First-principles data

[HSE06] tetragonal LaVO4, Cl-for-O substitution (Cl_O): transition level above valence band (+1/0) = 2.81 eV, transition level below conduction band (+1/0) = 1.77 eV